Calculated properties

- orthorhombic hafnium oxide (HfO$_{2}$) (space group No. 29), yttrium replacing hafnium, charge 0, spin 1/2, about C1 symmetry, nucleus: Hf with 7 O at 2.03 to 2.25 Å, 2.25 Å from the atom with the most spin: HSE06 (remark: a lower, rearranged state exists; the defect's images may have set the spin's place; the electron may be partly the host's own) net spin on the atom (in its Voronoi cell) -0.005 electrons, net d spin on the atom (in its PAW sphere) -0.005 electrons
- amorphous In-Zn mixed oxide with a molar In-to-Zn ratio of 5:1, In atom (bonded to 5 O; 3.22 Å from the defect) at interstitial H (charge -1; as a hydroxyl; nearest metals Zn at 2.6 Å, In at 2.6 Å, In at 2.7 Å, In at 2.8 Å and In at 2.8 Å): r2SCAN (remark: such values missed their lab check, which had only other elements; a learned potential made the glass; it may ionize in a larger cell; metals trap two of the electrons, and in HSE06 such forms are almost never as stable as charge +1; includes a lasting rearrangement of the glass; the sign means little, as η is near 1) quadrupole coupling C_Q of ¹¹⁵In 126 MHz, field-gradient asymmetry η 0.94
- bilayer of GaSe-type GaInS2 (S-In-Ga-S from the bottom) on HfSe2 in AbC CaaC stacking, sites lettered from the bottom, anions in capitals, strained to a common lattice: optB86b-vdW (remark: not checked against measurements; sensitive to the choice of valence shells) energy relative to AbC AbbA stacking 78.31 meV per unit cell, interlayer spacing between the facing atomic planes 3.616 Å
- α-cristobalite SiO$_{2}$(101) slab bearing 4.9 single silanols (≡Si-OH) per square nanometer of surface, band of the O-H stretch of weakly hydrogen-bonded OH bonded to Si (the higher in wavenumber of 2 such; 3 modes per cell) at the reacting site before the step O-H* + RuCpEt(CO)2 → O-Ru(C5H5)(CO)2* + C2H6, 1.6 nm² cell: PBEsol mean length of the stretching bonds 0.979 Å
- hydrogen interstitial (H_i) in amorphous In-Si oxide with In:Si = 5:1, 155-atom sample no. 6: r2SCAN + transition-state theory (remark: a learned potential made the glass; the activation energy is too high, to judge by measurements on In-Ga-Zn oxides) activation energy of the defect's diffusivity (charge +1, 100 to 400 °C) 1.53 eV, log10 of the diffusivity's Arrhenius prefactor in cm²/s (charge +1, 100 to 400 °C) -1.2
- sapphire (alumina), silicon replacing aluminum paired with calcium replacing aluminum, charge +2, spin 1, about C1 symmetry, nucleus: Ca with 6 O at 2.07 to 2.35 Å, part of the defect, 4.13 Å from the atom with the most spin: r2SCAN on HSE06 geometries (remark: the isotropic part lacks core polarization) isotropic ⁴³Ca hyperfine coupling a -11.4 MHz, axial ⁴³Ca hyperfine coupling b (A∥ = a + 2b) -1.65 MHz
- initially unpassivated HfN(100) with fluorine adsorbed to an areal density of 14.7 atoms/nm², reaction 1/2 F2(g) → F(surface), 0.81 nm² cell: RPBE//r2SCAN+rVV10 (remark: not checked against measurements; a rebuilt layer, which a real surface needn't reach; r2SCAN+rVV10's magnetism here may be an artefact) mean reaction energy (from zero up to this coverage) -4.39 eV, mean reaction energy (from 9.8 per nm² up to this coverage) -3.80 eV
- C-doped Pca2₁ Hf$_{0.5}$Zr$_{0.5}$O$_{2}$ with C substituting on 3.12% of the anion sublattice and compensating O vacancies on 3.12% of O sites, stress-free, one quasi-random Hf16Zr16C2O60 cell: r2SCAN+rVV10 (remark: not checked against measurements) calculated band gap (counting any defect levels) 2.59 eV
- substrate-free cubic CeO$_{2}$ film (Fm-3m fluorite phase, (111) orientation, 6 cation layers), 1×2 cell, bare, doped with 2 Gd for Ce and 1 O vacancy per 102 Å² cell, dopants in the middle layers: r2SCAN+rVV10 (remark: not checked against measurements) mean change on doping in the bond vectors of cation layer 1 (counted from the surface, mean of both faces) 0.01 Å, mean change on doping in the bond vectors of cation layer 2 (counted from the surface, mean of both faces) 0.06 Å, mean change on doping in the bond vectors of cation layer 3 (counted from the surface, mean of both faces) 0.13 Å
- the gas-phase ligand exchange NbHCl4 + SiH4 → NbH2Cl3 + SiH3Cl: PW6B95-D3(BJ)//ωB97X-D3(BJ) (remark: not checked against measurements) reaction enthalpy at 298 K 48.8 kJ/mol
- cubic boron nitride (BN) (space group No. 216), manganese replacing boron, charge -1, spin 5/2, about Td symmetry, nucleus: Mn with 4 N at 1.86 Å, part of the defect and with the most spin: HSE06 (remark: transition-metal guests' couplings missed their lab check; the orbital term is left out, and may be large) isotropic ⁵⁵Mn hyperfine coupling a -81.9 MHz, axial ⁵⁵Mn hyperfine coupling b (A∥ = a + 2b) 0.00 MHz
- short-circuited Ir(111)/ZrO$_{2}$(001)/Ir(111) capacitor with a polar Pca2_1 film, 8 cation planes thick, fcc Ir strained to fit the film, abrupt single-domain model, polarization counted from cubic fluorite: RPBE on r2SCAN+rVV10 geometries (remark: not checked against measurements; the electrode is strained by up to 6.2%) out-of-plane electric field in the film (negative if it opposes the polarization) 0.1 MV/cm
- 4H-SiC (P63mc) doped with titanium to 1.3×10²¹ cm⁻³ (2.78% of the silicon sites), periodic array of neutral dopants, site beside 4 C (quasi-cubic), at the undoped r2SCAN lattice, site symmetry 3m, no spin-orbit coupling: TASK on r2SCAN geometries (remark: not checked against measurements; another form is close in energy, and other methods may prefer it; other states lie between the host-like edges) calculated gap between the doped cell's filled and empty bands (at the sampled k-points) 2.832 eV
- periclase (magnesium oxide), platinum replacing magnesium, charge -2, atom: O with 4 Mg at 1.90 to 2.13 Å and 1 Pt at 2.03 Å, 2.0 Å from the defect: r2SCAN ΔSCF (remark: such values missed their lab check) core-level O 1s binding-energy shift (relative to the perfect crystal) -1.37 eV, initial-state part of the O 1s shift (relative to the perfect crystal) -1.03 eV, final-state (screening) part of the O 1s shift (relative to the perfect crystal) -0.34 eV
- reaction TiBr4* → TiBr3* + Br* on Al-terminated γ-TiAl(110) precovered with 6.6 C2H5 per nm², 1.37 nm² cell: optB88-vdW//rev-vdW-DF2 (remark: the same calculation in rev-vdW-DF2 missed its lab check on clean surfaces' barriers; the barrier may be too high, as the path starts above the reactants' lowest state; the surface itself rearranges; the layer rearranges into a higher form than its reference, and a lower one may exist; may include a further rebuilding of the surface) energy of the transition state relative to the gas-phase reactant 1.31 eV
- amorphous In-Ga-Zn oxide (In:Ga:Zn = 2:1:3), Zn atom (bonded to 4 O; 2.99 Å from the defect) at an O vacancy with two H 3.6 and 3.9 Å away (charge +2; as one H on metal and a hydroxyl; the missing O was bonded to 1 In and 3 Zn; the metals nearest to the vacant site are Zn at 1.7 Å, Zn at 2.2 Å, Zn at 2.2 Å, In at 2.5 Å and Zn at 3.0 Å): r2SCAN (remark: not checked against measurements; a learned potential made the glass; without the cell's charged background, about 0.2 eV higher per unit of positive charge; with the core hole its sign may differ) initial-state Zn 1s binding-energy shift (relative to its element's mean in the defect-free film) -0.13 eV, initial-state Zn 1s binding-energy shift (relative to the same atom without the defect) -0.07 eV